First-principles data

We ran HSE06 on InI2 in Pnna, #52 and found that its calculated energy band gap is 2.80 eV.